{"compound": "Hf3WC4", "space_group": "#12", "system": "(010) facet, 8.0-Å-thick slab", "method": "PBEsol", "density of electronic states g(E) within roughly 0.2 eV on either side of the Fermi level [states/eV per atom]": 0.331}
{"compound": "Ba2AgSi", "system": "film, in (11-20) orientation,, ~9 Å thick, indexed on the ordered crystal's axes", "method": "HSE06", "remark": "doubtful: a missing or small moment may come from starting with too little spin, or none", "density of electronic states g(E) within roughly 0.2 eV on either side of the Fermi level [states/eV per atom]": 0.495}
{"compound": "MgSc2Hf", "space_group": "#166", "method": "HSE06", "density of electronic states g(E) within roughly 0.2 eV on either side of the Fermi level [states/eV per atom]": 0.910, "average electron speed at the Fermi level [10⁵ m/s]": 2.484}
{"compound": "MgSc2Zn", "space_group": "#123", "method": "r2SCAN", "density of electronic states g(E) within roughly 0.2 eV on either side of the Fermi level [states/eV per atom]": 0.913}
{"compound": "Ni3AuBi8", "space_group": "R-3", "system": "(0001) surface, 11.2 Å film", "method": "WC", "remark": "doubtful: the cells may differ in a second way, such as a distortion that only some of them made, so their differences needn't come from the stated change", "density of electronic states g(E) within roughly 0.2 eV on either side of the Fermi level [states/eV per atom]": 0.669}
{"compound": "La3NiSi3", "space_group": "Imm2", "system": "(010) surface, 4.3 Å film", "method": "PBEsol", "density of electronic states g(E) within roughly 0.2 eV on either side of the Fermi level [states/eV per atom]": 1.079}
{"compound": "NiCu5", "space_group": "P-3m1", "system": "(11-20) surface, 6.3 Å film", "method": "HSE12s", "density of electronic states g(E) within roughly 0.2 eV on either side of the Fermi level [states/eV per atom]": 0.183, "spin polarization around the Fermi energy [%]": -3.51, "largest on-site spin moment [μ_B]": 1.046}
{"compound": "Ti6PtGe2", "space_group": "#189", "system": "(10-10) facet, 6.2-Å-thick slab", "method": "HSE06", "density of electronic states g(E) within roughly 0.2 eV on either side of the Fermi level [states/eV per atom]": 0.828}
{"compound": "PdAg2", "space_group": "#139", "system": "(001) facet, 17.8-Å-thick slab", "method": "WC", "density of electronic states g(E) within roughly 0.2 eV on either side of the Fermi level [states/eV per atom]": 0.356}
{"compound": "GdPdSb", "system": "(10-10) film, about 8 Å thick, with Au for the outermost Pd", "method": "HSE03", "density of electronic states g(E) within roughly 0.2 eV on either side of the Fermi level [states/eV per atom]": 0.209, "spin polarization around the Fermi energy [%]": 3.57, "largest on-site spin moment [μ_B]": 7.179}
{"compound": "V2CuGa", "space_group": "#11", "system": "(001) facet, 8.3-Å-thick slab", "method": "HSE06", "density of electronic states g(E) within roughly 0.2 eV on either side of the Fermi level [states/eV per atom]": 0.672}
{"compound": "MgRuO4", "space_group": "P2/c", "system": "(001) surface, 10.1 Å film", "method": "AM05", "density of electronic states g(E) within roughly 0.2 eV on either side of the Fermi level [states/eV per atom]": 0.695}